{"formula": "bare Mo(110)", "case": "surface Mo atom (bonded to 10 Mo, and to Ti of the adsorbate; level with the adsorbate-free surface's top heavy atom; one of 2 alike) beside the adsorbed product of the step Ti(NMe2)3* → Ti(NMe2)2* + NMe2* (earlier: Ti(NMe2)4 dissociates at its bond to NMe2), coverage 0.89 per nm²", "xc": "r²SCAN ΔSCF on r²SCAN+rVV10 geometries", "remark": "its lab check passed, but had no case like this; the product may have lower forms", "binding energy of the Mo 3d5/2 photoemission line (zero at the Fermi level, calibrated using one measured line) [eV]": 227.47, "Mo 3d5/2 chemical shift referenced to the substrate's own Mo 3d5/2 line [eV]": -0.42, "Mo 3d5/2 BE shift from the substrate line (initial-state part only) [eV]": -0.39, "relaxation contribution to the Mo 3d5/2 chemical shift with respect to the substrate peak [eV]": -0.03}